With DFT-LDA, we obtain for Pb1 Se2 Sn1 (No. 123) a mean atomic volume of 26.3 Å^3/atom.
Calculations on substitutional iodine on the sulfur site (site 3 of 4) in ordered In$_{0.25}$Ga$_{0.75}$S (No. 156) (1 of 16 replaced) with DFT-LDA (remark: doubtful: the moment doesn't fit the electron count, so bands are partly filled on this k-mesh) yield a total spin moment m$_s$ of the cell of 0.662 μ_B and a maximum spin magnetic moment on a single atom of 0.043 μ_B.